| crystal | system | functional | remark | binding energy to the surface (negative if bound) [eV] |
|---|---|---|---|---|
| (N,N'-diisopropylacetamidinato)copper dimer adsorbed on α-cristobalite SiO2(101) with 4.9 single silanols per nm² | coverage 0.61 per nm², intact | r2SCAN+rVV10 | this method missed its lab check | -1.64 |